Relaxed structures from a DFT study of an O vacancy near the interface of orthorhombic Hf0.5Zr0.5O2(100) on amorphous Al2O3

They can include metastable forms and reference structures, such as a clean host or a free molecule. Learned potentials proposed many of the starting structures, and made any amorphous part.

A periodic cell (Al54Hf25O180Zr25, charge +1, net moment 1 μB), relaxed in r2SCAN:
284
Lattice="11.3069 0 0 0.0483 11.343 0 0 0 24.4208" pbc="T T T"
O 7.152 3.955 0.028
O 6.217 1.593 0.09
O 3.633 8.155 0.102
O 7.509 8.705 0.124
O 4.459 10.809 0.118
O 4.717 4.469 0.218
O 8.623 6.113 0.154
O 1.457 3.367 0.259
O 10.071 10.091 0.372
O 9.053 2.194 0.531
O 11.113 6.492 0.505
O 1.79 10.905 0.503
Zr 6.443 11.079 0.924
Zr 1.95 1.506 1.076
Zr 4.145 6.343 1.052
Zr 8.897 4.245 1.156
Zr 11.104 8.371 1.234
Hf 1.02 5.118 1.351
Hf 5.555 3.037 1.468
Hf 7.558 7.213 1.502
Hf 3.274 9.675 1.457
Hf 9.909 0.634 1.556
O 3.75 1.913 1.84
O 8.188 10.964 1.958
O 10.751 3.989 2.092
O 1.565 8.571 2.059
O 5.949 6.151 2.224
O 9.45 7.944 2.416
O 0.48 1.249 2.509
O 2.744 5.453 2.503
O 5.092 10.166 2.466
O 7.333 3.396 2.562
O 6.049 1.2 2.687
O 3.855 7.917 2.729
O 8.406 5.666 2.78
O 10.623 10.3 2.839
O 0.366 6.415 3.082
O 7.112 8.529 3.119
O 2.647 10.953 3.067
O 9.397 1.735 3.235
O 4.915 3.935 3.238
Zr 4.349 0.628 3.721
Zr 8.822 9.677 3.703
Zr 2.086 7.419 3.808
Zr 11.096 2.901 3.86
Zr 6.619 5.131 3.869
Hf 7.551 1.838 4.08
Hf 9.881 6.4 4.083
Hf 5.332 8.632 4.088
Hf 0.833 10.918 4.108
Hf 3.121 4.082 4.153
O 3.116 2.025 4.559
O 0.965 8.879 4.638
O 7.709 11.112 4.618
O 9.973 4.367 4.661
O 5.435 6.591 4.695
O 2.429 5.822 5.127
O 9.218 8.116 5.095
O 4.688 10.383 5.107
O 0.15 1.271 5.153
O 6.937 3.535 5.203
O 5.788 1.305 5.359
O 1.302 3.563 5.366
O 8.095 5.851 5.38
O 3.559 8.126 5.382
O 10.372 10.377 5.418
O 8.849 2.028 5.822
O 4.319 4.266 5.842
O 11.153 6.582 5.794
O 6.607 8.839 5.806
O 2.112 11.09 5.821
Zr 1.948 1.794 6.418
Zr 8.739 4.097 6.436
Zr 4.232 6.378 6.424
Zr 11.007 8.645 6.416
Zr 6.504 10.897 6.393
Hf 9.976 0.613 6.735
Hf 0.969 5.151 6.731
Hf 7.765 7.428 6.725
Hf 3.267 9.696 6.748
Hf 5.508 2.866 6.765
O 6.088 6.243 7.249
O 3.79 1.703 7.273
O 10.592 3.978 7.284
O 1.543 8.584 7.288
O 8.317 10.809 7.299
O 0.463 1.105 7.74
O 2.739 5.659 7.715
O 7.272 3.405 7.786
O 9.533 7.948 7.766
O 5.055 10.198 7.8
O 6.151 1.154 8.033
O 1.62 3.39 8.04
O 8.458 5.673 7.995
O 3.909 7.954 8.003
O 10.651 10.205 8.032
O 0.38 6.284 8.446
O 9.404 1.761 8.485
O 4.899 3.973 8.485
O 7.167 8.505 8.457
O 2.689 10.802 8.498
Zr 6.63 5.161 9.034
Zr 2.128 7.385 9.022
Zr 4.394 0.576 9.06
Zr 11.114 2.862 9.062
Zr 8.847 9.712 9.099
Hf 0.829 10.819 9.308
Hf 7.61 1.856 9.438
Hf 3.102 4.006 9.375
Hf 9.893 6.392 9.367
Hf 5.392 8.579 9.42
O 5.37 6.536 9.828
O 3.187 1.963 9.925
O 0.931 8.807 9.912
O 10.062 4.361 9.989
O 7.71 11.175 9.968
O 2.441 5.73 10.249
O 0.193 1.191 10.313
O 7.002 3.586 10.379
O 9.308 8.113 10.425
O 4.744 10.331 10.514
O 8.066 5.891 10.556
O 10.307 10.438 10.637
O 5.736 1.349 10.722
O 1.309 3.479 10.724
O 3.527 8.063 10.669
O 6.796 8.896 11.007
O 8.887 2.018 11.171
O 4.357 4.229 11.219
O 11.126 6.602 11.185
O 2.108 10.912 11.191
Zr 1.882 1.552 11.546
Zr 8.627 4.17 11.676
Zr 4.107 6.275 11.651
Zr 11.069 8.76 11.664
Zr 6.519 10.867 11.721
Hf 0.809 5.052 11.906
Hf 7.891 7.426 11.977
Hf 3.395 9.542 12.125
Hf 10.01 0.616 12.187
Hf 5.346 2.748 12.226
O 5.916 6.843 12.342
O 10.457 4.116 12.664
O 2.359 5.932 12.744
O 8.449 10.682 12.711
O 3.432 1.973 12.765
O 1.514 8.54 12.795
O 0.392 1.637 12.948
O 7.103 3.405 12.99
O 8.331 5.72 13.118
O 9.687 8.091 13.143
O 11.122 10.364 13.123
O 6.126 0.931 13.227
O 5.208 9.805 13.184
O 3.823 7.712 13.441
O 7.392 8.273 13.837
O 9.423 1.974 13.919
O 1.372 3.876 13.909
Al 5.635 7.804 13.899
O 2.872 10.458 13.903
Al 10.97 2.977 13.961
O 4.421 3.815 14.121
Al 2.115 7.168 14.062
Al 8.683 9.518 14.094
Al 2.901 2.909 14.188
Al 1.204 9.931 14.209
Al 7.918 2.737 14.385
O 0.321 6.372 14.474
Al 7.694 5.749 14.768
O 5.94 6.092 14.796
Al 10.195 7.367 14.757
Al 6.409 0.349 14.861
Al 4.218 9.962 15.014
Al 4.487 5.179 15.201
O 1.588 8.435 15.296
O 7.792 10.57 15.273
O 8.1 4.149 15.442
Al 0.975 4.961 15.411
O 2.768 5.822 15.362
O 10.046 9.067 15.413
O 6.987 1.837 15.523
O 5.275 8.536 15.492
O 2.354 2.122 15.563
O 10.813 3.868 15.598
O 0.779 10.996 15.645
O 8.932 6.615 15.747
O 5.065 11.337 15.81
Al 1.661 0.922 16.52
O 3.24 9.948 16.531
Al 11.024 9.981 16.601
Al 9.384 3.99 16.677
O 4.457 4.881 16.952
Al 6.125 8.154 16.998
Al 2.219 8.646 16.957
Al 8.221 10.312 16.971
Al 7.329 1.999 17.218
O 1.174 5.227 17.23
O 9.081 2.335 17.304
O 7.863 8.636 17.333
O 6.655 6.461 17.424
Al 2.932 5.658 17.474
O 9.823 10.912 17.462
Al 4.343 11.013 17.495
Al 8.564 6.891 17.676
O 7.303 0.301 17.761
O 0.474 1.408 17.763
O 3.101 7.382 17.77
O 0.728 9.181 17.82
O 2.795 0.651 17.865
Al 5.945 4.864 17.916
O 5.349 9.429 17.917
O 6.445 3.214 17.973
O 8.986 5.083 18.003
Al 10.119 1.21 18.228
O 10.339 7.153 18.257
Al 0.224 5.852 18.602
O 5.065 0.293 19.013
Al 1.648 1.1 19.183
O 3.112 5.349 19.303
Al 0.044 8.339 19.301
Al 6.899 0.107 19.472
O 1.22 7.004 19.493
Al 4.997 9.237 19.599
O 5.851 4.963 19.68
O 7.982 6.822 19.721
Al 3.064 7.248 19.749
O 10.2 2.109 19.806
O 1.673 2.851 19.764
O 10.853 4.737 19.789
O 3.218 9.213 19.827
O 4.992 7.498 19.87
O 8.764 0.174 20.034
Al 9.039 5.135 19.956
O 0.53 11.196 19.981
O 9.826 8.906 20.134
Al 3.055 3.885 20.248
O 4.448 2.835 20.312
O 8.118 3.697 20.318
Al 6.306 6.479 20.344
O 6.427 10.006 20.346
Al 4.444 1.084 20.443
O 6.804 1.624 20.388
Al 0.086 3.207 20.438
Al 6.269 3.38 20.425
O 2.765 0.55 20.524
Al 10.246 10.597 20.65
Al 8.596 1.974 20.653
Al 2.054 10.245 20.739
O 0.821 8.947 20.97
Al 8.898 7.703 21.139
O 9.303 5.988 21.572
O 3.041 7.174 21.789
O 5.019 0.295 21.961
O 2.53 4.292 21.955
O 7.737 8.722 22.049
O 6.424 6.275 22.084
Al 6.34 10.291 22.092
O 0.23 2.781 22.159
O 6.203 3.538 22.259
O 8.735 2.084 22.431
O 0.462 6.343 22.434
Al 0.267 8.1 22.392
O 2.784 10.086 22.415
O 10.278 10.574 22.404
Al 2.13 5.908 22.618
O 5.296 8.911 22.574
Al 3.595 8.544 22.792
O 9.86 7.988 22.886
Al 1.809 2.995 22.962
Al 3.656 0.124 23.079
Al 6.583 7.79 23.122
Al 7.237 2.503 23.34
Al 10.048 6.011 23.28
O 2.728 1.574 23.376
Al 10.198 2.473 23.439
Al 6.069 4.988 23.395
Al 8.847 9.589 23.398
O 7.436 10.882 23.383
O 10.102 4.241 23.818
O 0.797 8.921 23.817
Al 0.23 10.663 23.785
O 11.177 1.083 24.226
O 5.913 6.683 24.34
O 2.414 5.841 24.351

A periodic cell (Al54Hf25O180Zr25, charge +2), relaxed in r2SCAN:
284
Lattice="11.3069 0 0 0.0483 11.343 0 0 0 24.4208" pbc="T T T"
O 7.176 3.943 0.03
O 6.236 1.581 0.095
O 3.63 8.127 0.103
O 7.493 8.694 0.123
O 4.441 10.811 0.123
O 4.726 4.448 0.223
O 8.611 6.091 0.154
O 1.452 3.33 0.283
O 10.071 10.072 0.365
O 11.086 6.507 0.49
O 1.771 10.866 0.501
O 9.109 2.206 0.563
Zr 6.446 11.046 0.894
Zr 1.947 1.444 1.073
Zr 4.135 6.306 1.057
Zr 8.91 4.233 1.171
Hf 0.96 5.109 1.289
Zr 11.11 8.372 1.252
Hf 3.276 9.641 1.445
Hf 9.923 0.592 1.522
Hf 5.548 3.02 1.466
Hf 7.553 7.206 1.5
O 3.73 1.942 1.844
O 8.18 10.934 1.933
O 1.568 8.6 2.08
O 10.823 3.962 2.229
O 5.95 6.14 2.228
O 9.433 7.96 2.408
O 0.471 1.327 2.541
O 2.647 5.293 2.505
O 5.075 10.126 2.463
O 7.339 3.381 2.573
O 6.027 1.181 2.688
O 3.83 7.847 2.73
O 8.416 5.661 2.776
O 10.63 10.312 2.834
O 0.342 6.486 3.034
O 2.638 10.994 3.021
O 7.108 8.52 3.127
O 9.31 1.653 3.195
O 4.944 3.931 3.247
Zr 4.332 0.611 3.717
Zr 8.807 9.692 3.696
Zr 2.051 7.416 3.821
Zr 6.628 5.138 3.877
Zr 10.791 2.79 3.998
Hf 7.478 1.836 4.082
Hf 9.876 6.446 4.071
Hf 5.32 8.617 4.082
Hf 0.851 10.917 4.101
Hf 3.19 4.089 4.219
O 3.135 2.052 4.552
O 0.984 8.904 4.645
O 7.715 11.13 4.629
O 9.946 4.448 4.686
O 5.422 6.58 4.696
O 2.453 5.833 5.136
O 9.217 8.142 5.095
O 4.694 10.385 5.092
O 0.182 1.243 5.172
O 6.953 3.532 5.226
O 1.284 3.577 5.252
O 5.792 1.308 5.369
O 8.074 5.886 5.379
O 3.561 8.141 5.385
O 10.38 10.388 5.415
O 9.043 2.127 5.683
O 11.187 6.616 5.756
O 6.596 8.842 5.799
O 2.151 11.115 5.794
O 4.353 4.287 5.855
Zr 1.954 1.816 6.403
Zr 4.238 6.414 6.445
Zr 11.006 8.662 6.423
Zr 6.497 10.886 6.404
Zr 8.733 4.154 6.453
Hf 9.992 0.619 6.744
Hf 0.974 5.162 6.703
Hf 7.763 7.452 6.735
Hf 5.52 2.865 6.794
Hf 3.265 9.71 6.751
O 3.79 1.716 7.264
O 10.604 4.003 7.263
O 6.095 6.265 7.26
O 1.542 8.613 7.29
O 8.317 10.853 7.29
O 0.473 1.115 7.728
O 2.742 5.668 7.707
O 7.289 3.404 7.786
O 9.536 7.964 7.765
O 5.049 10.21 7.798
O 6.148 1.163 8.04
O 1.628 3.403 7.997
O 8.461 5.694 7.995
O 3.908 7.967 8.007
O 10.646 10.227 8.033
O 9.4 1.787 8.449
O 0.381 6.3 8.416
O 7.165 8.544 8.447
O 4.906 3.985 8.485
O 2.69 10.817 8.494
Zr 11.12 2.877 9.049
Zr 6.633 5.175 9.046
Zr 2.125 7.396 9.023
Zr 4.391 0.586 9.07
Zr 8.848 9.727 9.112
Hf 0.835 10.827 9.312
Hf 7.618 1.864 9.447
Hf 3.103 4.019 9.369
Hf 9.907 6.404 9.372
Hf 5.393 8.593 9.431
O 5.378 6.549 9.827
O 3.183 1.978 9.913
O 0.928 8.815 9.91
O 10.063 4.37 9.971
O 7.715 11.187 9.97
O 2.443 5.741 10.242
O 0.196 1.208 10.293
O 7.006 3.597 10.375
O 9.311 8.126 10.423
O 4.744 10.341 10.512
O 8.074 5.902 10.554
O 10.311 10.451 10.641
O 5.736 1.358 10.726
O 1.309 3.494 10.702
O 3.529 8.073 10.667
O 6.802 8.907 11.001
O 8.895 2.025 11.159
O 4.357 4.238 11.208
O 11.133 6.608 11.174
O 2.107 10.925 11.186
Zr 1.875 1.564 11.541
Zr 8.627 4.179 11.678
Zr 4.108 6.285 11.651
Zr 11.071 8.772 11.671
Zr 6.516 10.877 11.731
Hf 0.813 5.058 11.904
Hf 7.894 7.435 11.981
Hf 3.393 9.549 12.13
Hf 10.004 0.622 12.198
Hf 5.34 2.759 12.232
O 5.918 6.854 12.338
O 10.46 4.123 12.653
O 2.362 5.938 12.74
O 8.447 10.687 12.716
O 3.428 1.98 12.757
O 1.516 8.547 12.793
O 0.388 1.645 12.94
O 7.105 3.41 12.985
O 8.331 5.727 13.115
O 9.692 8.096 13.144
O 11.124 10.373 13.127
O 6.128 0.94 13.235
O 5.21 9.812 13.174
O 3.823 7.72 13.437
O 7.394 8.278 13.838
O 9.418 1.983 13.912
O 1.373 3.879 13.9
Al 5.636 7.809 13.898
O 2.875 10.463 13.907
Al 10.968 2.985 13.956
O 4.424 3.819 14.111
Al 2.116 7.17 14.063
Al 8.683 9.524 14.103
Al 2.901 2.913 14.185
Al 1.206 9.938 14.216
Al 7.911 2.741 14.387
O 0.326 6.376 14.469
Al 7.694 5.758 14.766
O 5.94 6.098 14.79
Al 10.202 7.372 14.761
Al 6.41 0.356 14.871
Al 4.216 9.965 15.022
Al 4.49 5.18 15.198
O 1.59 8.438 15.295
O 7.795 10.578 15.282
O 8.093 4.156 15.438
Al 0.978 4.963 15.408
O 2.772 5.82 15.358
O 10.049 9.074 15.416
O 6.984 1.845 15.533
O 5.277 8.541 15.488
O 2.36 2.127 15.561
O 10.81 3.875 15.588
O 8.938 6.615 15.746
O 0.782 11.001 15.653
O 5.065 11.338 15.815
Al 1.674 0.926 16.522
O 3.239 9.947 16.537
Al 11.028 9.984 16.608
Al 9.382 4.002 16.667
O 4.464 4.875 16.948
Al 6.13 8.154 16.993
Al 2.221 8.641 16.959
Al 8.227 10.315 16.98
Al 7.332 2.002 17.228
O 1.177 5.219 17.227
O 9.085 2.345 17.293
O 7.868 8.637 17.335
O 6.658 6.461 17.422
Al 2.935 5.647 17.474
O 9.83 10.92 17.474
Al 4.347 11.011 17.499
Al 8.566 6.889 17.676
O 7.317 0.306 17.776
O 0.49 1.419 17.764
O 3.1 7.372 17.771
O 0.728 9.173 17.822
O 2.803 0.651 17.871
Al 5.95 4.862 17.917
O 5.349 9.423 17.914
O 6.446 3.207 18.002
O 8.976 5.079 18.003
Al 10.135 1.231 18.202
O 10.341 7.139 18.257
Al 0.227 5.837 18.603
O 5.072 0.286 19.015
Al 1.656 1.092 19.19
O 3.111 5.336 19.303
Al 0.044 8.325 19.299
Al 6.902 0.096 19.484
O 1.219 6.989 19.498
Al 4.992 9.225 19.593
O 5.853 4.961 19.681
O 7.981 6.812 19.727
Al 3.063 7.236 19.743
O 10.194 2.081 19.808
O 1.671 2.837 19.78
O 10.848 4.718 19.784
O 3.215 9.201 19.827
O 4.988 7.489 19.874
Al 9.034 5.118 19.951
O 0.535 11.185 19.986
O 8.74 0.149 20.089
O 9.827 8.89 20.134
O 4.449 2.827 20.312
O 8.12 3.676 20.321
Al 3.054 3.873 20.252
Al 6.305 6.474 20.347
O 6.42 9.987 20.343
Al 4.453 1.077 20.444
O 6.796 1.612 20.411
Al 0.078 3.189 20.439
Al 6.269 3.37 20.406
O 2.773 0.537 20.533
Al 10.244 10.583 20.645
Al 8.594 1.953 20.669
Al 2.052 10.232 20.736
O 0.822 8.933 20.972
Al 8.894 7.686 21.136
O 9.296 5.962 21.578
O 3.041 7.159 21.789
O 5.025 0.283 21.965
O 2.536 4.273 21.966
O 6.426 6.27 22.09
O 7.732 8.711 22.05
Al 6.344 10.273 22.081
O 0.226 2.781 22.169
O 6.195 3.541 22.256
O 0.46 6.324 22.433
Al 0.265 8.08 22.385
O 2.774 10.069 22.422
O 10.279 10.549 22.402
O 8.742 2.098 22.455
Al 2.13 5.892 22.608
O 5.29 8.907 22.586
Al 3.591 8.527 22.788
O 9.854 7.97 22.875
Al 1.811 2.98 22.974
Al 3.654 0.109 23.063
Al 6.571 7.779 23.124
Al 7.218 2.501 23.319
Al 10.042 6.012 23.277
O 2.72 1.55 23.384
Al 6.079 4.982 23.395
Al 8.848 9.569 23.383
O 7.437 10.868 23.38
Al 10.215 2.472 23.456
O 0.79 8.887 23.822
Al 0.234 10.63 23.763
O 10.177 4.249 23.891
O 11.184 1.05 24.217
O 2.406 5.824 24.349
O 5.89 6.669 24.344

A periodic cell (Al54Hf25O180Zr25), relaxed in r2SCAN:
284
Lattice="11.3069 0 0 0.0483 11.343 0 0 0 24.4208" pbc="T T T"
O 6.201 1.594 0.094
O 7.123 3.967 0.057
O 3.625 8.177 0.103
O 7.507 8.702 0.116
O 4.471 10.79 0.103
O 1.436 3.397 0.215
O 4.698 4.475 0.213
O 8.615 6.121 0.152
O 10.072 10.083 0.377
O 8.969 2.177 0.475
O 11.107 6.455 0.514
O 1.79 10.949 0.524
Zr 6.425 11.093 0.941
Zr 4.136 6.369 1.045
Zr 1.927 1.596 1.12
Zr 8.88 4.256 1.153
Zr 11.098 8.325 1.225
Hf 1.054 5.064 1.416
Hf 5.543 3.046 1.467
Hf 7.547 7.217 1.502
Hf 3.251 9.709 1.458
Hf 9.882 0.641 1.562
O 3.771 1.867 1.829
O 8.175 10.949 1.957
O 10.695 3.978 2.054
O 1.555 8.573 2.053
O 5.936 6.156 2.22
O 9.437 7.942 2.413
O 0.453 1.199 2.515
O 2.781 5.539 2.514
O 5.086 10.192 2.467
O 7.316 3.409 2.564
O 6.06 1.207 2.692
O 3.857 7.957 2.728
O 8.388 5.671 2.784
O 10.594 10.302 2.849
O 0.358 6.423 3.086
O 7.096 8.535 3.112
O 2.644 10.931 3.104
O 9.383 1.752 3.207
O 4.883 3.934 3.227
Zr 4.347 0.637 3.722
Zr 8.812 9.67 3.7
Zr 11.19 2.93 3.808
Zr 2.094 7.429 3.797
Zr 6.594 5.125 3.862
Hf 7.562 1.842 4.071
Hf 3.041 4.084 4.083
Hf 9.878 6.385 4.082
Hf 5.323 8.645 4.087
Hf 0.813 10.921 4.103
O 3.115 2.01 4.568
O 0.948 8.872 4.637
O 7.704 11.112 4.618
O 9.997 4.361 4.659
O 5.436 6.604 4.692
O 0.143 1.28 5.149
O 2.406 5.82 5.118
O 9.211 8.108 5.094
O 4.683 10.385 5.12
O 6.935 3.534 5.194
O 5.782 1.307 5.362
O 1.308 3.555 5.391
O 8.088 5.841 5.378
O 3.55 8.121 5.38
O 10.361 10.376 5.423
O 8.829 2.018 5.832
O 4.31 4.268 5.844
O 11.137 6.578 5.808
O 6.61 8.844 5.807
O 2.092 11.079 5.836
Zr 1.951 1.789 6.407
Zr 8.746 4.088 6.414
Zr 4.226 6.352 6.404
Zr 11.006 8.642 6.406
Zr 6.505 10.905 6.387
Hf 9.982 0.619 6.723
Hf 5.495 2.878 6.744
Hf 0.965 5.147 6.724
Hf 7.762 7.425 6.714
Hf 3.264 9.691 6.744
O 6.082 6.243 7.247
O 3.788 1.701 7.283
O 10.588 3.976 7.294
O 1.539 8.578 7.291
O 8.317 10.81 7.302
O 0.462 1.106 7.746
O 2.73 5.658 7.715
O 7.266 3.408 7.777
O 9.527 7.949 7.765
O 5.055 10.195 7.803
O 6.151 1.151 8.032
O 1.617 3.387 8.049
O 8.457 5.671 7.991
O 3.906 7.95 8.004
O 10.653 10.203 8.03
O 9.403 1.76 8.487
O 4.897 3.973 8.492
O 0.377 6.283 8.452
O 7.165 8.499 8.459
O 2.69 10.798 8.503
Zr 4.395 0.577 9.05
Zr 6.629 5.159 9.022
Zr 2.126 7.382 9.015
Zr 11.113 2.861 9.058
Zr 8.846 9.712 9.085
Hf 0.827 10.819 9.301
Hf 7.606 1.857 9.422
Hf 3.099 4.005 9.368
Hf 9.887 6.392 9.357
Hf 5.386 8.577 9.409
O 5.369 6.534 9.829
O 3.189 1.963 9.931
O 0.931 8.807 9.913
O 10.063 4.363 9.995
O 7.71 11.174 9.966
O 2.442 5.727 10.25
O 0.19 1.187 10.32
O 7.005 3.585 10.373
O 9.306 8.112 10.422
O 4.743 10.329 10.517
O 8.063 5.889 10.554
O 10.305 10.436 10.633
O 5.736 1.349 10.717
O 1.307 3.476 10.727
O 3.524 8.062 10.672
O 6.79 8.893 11.009
O 8.887 2.019 11.171
O 4.357 4.228 11.227
O 11.124 6.604 11.187
O 2.109 10.91 11.196
Zr 1.885 1.55 11.543
Zr 4.106 6.273 11.648
Zr 8.628 4.167 11.667
Zr 11.068 8.758 11.655
Zr 6.523 10.864 11.709
Hf 0.807 5.052 11.9
Hf 7.888 7.423 11.971
Hf 3.398 9.541 12.122
Hf 10.016 0.617 12.175
Hf 5.345 2.742 12.219
O 5.914 6.839 12.346
O 10.457 4.116 12.666
O 2.355 5.932 12.743
O 8.45 10.682 12.705
O 3.432 1.972 12.77
O 1.512 8.539 12.797
O 0.396 1.636 12.948
O 7.101 3.4 12.986
O 8.33 5.717 13.116
O 9.684 8.088 13.137
O 11.12 10.361 13.119
O 6.118 0.925 13.218
O 5.209 9.799 13.193
O 3.822 7.709 13.444
O 7.392 8.27 13.834
O 9.429 1.97 13.915
O 1.372 3.877 13.91
Al 5.635 7.805 13.899
O 2.872 10.455 13.904
Al 10.973 2.975 13.959
O 4.418 3.811 14.133
Al 2.113 7.168 14.059
Al 8.684 9.515 14.083
Al 2.898 2.906 14.191
Al 1.203 9.927 14.202
Al 7.924 2.733 14.375
O 0.317 6.372 14.477
Al 10.187 7.361 14.749
Al 6.406 0.339 14.848
Al 7.694 5.74 14.765
O 5.941 6.087 14.8
Al 4.218 9.958 15.012
Al 4.483 5.179 15.205
O 1.588 8.434 15.297
O 7.787 10.559 15.264
O 8.111 4.141 15.437
Al 0.973 4.961 15.411
O 2.765 5.824 15.362
O 10.045 9.06 15.405
O 6.997 1.823 15.506
O 5.274 8.531 15.497
O 2.339 2.121 15.563
O 10.817 3.86 15.602
O 0.776 10.991 15.64
O 8.924 6.614 15.744
O 5.065 11.335 15.807
Al 1.645 0.92 16.52
O 3.242 9.947 16.532
Al 11.021 9.974 16.593
Al 9.387 3.973 16.684
O 4.449 4.888 16.957
Al 6.118 8.15 17.006
Al 2.218 8.649 16.956
Al 8.215 10.303 16.961
Al 7.33 1.991 17.201
O 1.172 5.234 17.23
O 9.079 2.319 17.313
O 7.856 8.631 17.332
O 6.651 6.458 17.433
O 9.815 10.898 17.448
Al 2.928 5.667 17.479
Al 4.34 11.016 17.495
O 7.291 0.293 17.744
Al 8.562 6.888 17.675
O 0.455 1.39 17.767
O 3.103 7.389 17.772
O 0.728 9.186 17.819
O 2.788 0.653 17.859
O 6.444 3.22 17.919
Al 5.939 4.859 17.919
O 5.347 9.432 17.925
O 9.002 5.083 17.999
Al 10.099 1.181 18.259
O 10.335 7.166 18.254
Al 0.219 5.864 18.599
O 5.06 0.307 19.01
Al 1.641 1.105 19.179
O 3.114 5.357 19.306
Al 0.043 8.349 19.304
Al 6.893 0.117 19.457
O 1.219 7.014 19.487
Al 5.004 9.236 19.611
O 5.854 4.949 19.684
O 7.985 6.82 19.721
O 10.209 2.137 19.801
O 1.68 2.861 19.752
O 10.859 4.755 19.794
Al 3.062 7.254 19.761
O 3.224 9.217 19.838
O 4.998 7.495 19.869
O 8.799 0.198 19.973
Al 9.045 5.146 19.963
O 0.527 11.2 19.98
O 9.825 8.915 20.138
O 4.452 2.841 20.335
O 8.118 3.712 20.315
Al 3.059 3.894 20.252
Al 6.309 6.47 20.344
O 6.434 10.023 20.348
Al 4.437 1.088 20.447
O 6.818 1.632 20.367
Al 0.095 3.224 20.434
O 2.758 0.558 20.515
Al 6.276 3.383 20.474
Al 8.604 1.993 20.637
Al 2.054 10.252 20.746
Al 10.25 10.603 20.66
O 0.821 8.952 20.971
Al 8.903 7.709 21.148
O 9.31 5.998 21.575
O 3.036 7.182 21.797
O 2.527 4.306 21.949
O 5.009 0.298 21.959
O 7.736 8.721 22.045
O 0.235 2.779 22.146
O 6.419 6.264 22.082
Al 6.334 10.301 22.099
O 6.242 3.519 22.29
O 8.748 2.068 22.402
O 0.463 6.354 22.437
Al 0.27 8.112 22.402
O 2.782 10.103 22.417
O 10.284 10.588 22.41
Al 2.127 5.915 22.642
O 5.294 8.907 22.554
Al 3.591 8.559 22.798
Al 1.812 2.997 22.945
O 9.863 7.999 22.893
Al 3.651 0.14 23.097
Al 6.582 7.788 23.117
Al 10.054 6.006 23.294
O 2.735 1.595 23.384
Al 7.305 2.49 23.408
Al 10.192 2.47 23.422
Al 6.06 4.979 23.405
Al 8.845 9.595 23.412
O 7.436 10.887 23.381
O 10.051 4.228 23.785
O 0.809 8.933 23.823
Al 0.237 10.677 23.82
O 11.155 1.104 24.243
O 5.909 6.687 24.335
O 2.412 5.848 24.37
